hybrid DFT (HSE06) gives stannite copper zinc silicon sulfide (I-42m, tetragonal) a computed smallest direct gap of 2.590 eV. Experiment gives Cu2ZnSiS4 (wurtz-stannite, Pmn21) a smallest direct gap of 3.48 eV (single crystal, E parallel to c, extrapolated to 0 K, piezoreflectance). DFT (PBEsol) predicts that Al$_3$Cr (I4/mmm, tetragonal) (ε_[001] = -1%, uniaxial) (remark: not the ground state) has an energy relative to the unstrained cell of 0.898 meV/atom and a uniaxial stress, positive in tension of -1.817 GPa. DFT (PBEsol) gives IrCo2RuSi4 (Pmmm) (at 10 GPa) a volume of 11.3 Å³/atom. r2SCAN+rVV10 gives Sn$_2$CoLa$_6$ (P-62m, hexagonal) (-1.5% isotropic strain within the (0001) plane) a density of states within about 0.2 eV of the Fermi level of 1.223 states/eV per atom, an energy relative to the unstrained cell of 3.435 meV/atom and a mean in-plane stress, positive in tension of -1.200 GPa. DFT (r2SCAN) gives RaMoF6 (R-3m) (-1% biaxial strain in the (11-20) plane) a net magnetic moment of 0.25 μB/atom. AM05 gives OsCoCa$_2$O$_6$ (I4/m, tetragonal) (remark: doubtful: it includes the strain energy of another functional's geometry) a formation energy of -1.75 eV/atom. DFT (r2SCAN) gives SrNiCoSn2 (P4/nmm) (+1% biaxial strain in the (001) plane, other dimensions held) a mean distance to the nearest neighbour of 2.729 Å, a shortest distance from Ni to its first shell of neighbours of 2.585 Å and a longest distance from Ni to its first shell of neighbours of 2.585 Å. DFT-LDA predicts that YGe$_2$ (I4$_1$/amd, tetragonal) (+2% isotropic strain within the (001) plane) has a density of states within about 0.2 eV of the Fermi level of 0.314 states/eV per atom, an energy relative to the unstrained cell of 7.820 meV/atom and a mean in-plane stress, positive in tension of 2.986 GPa.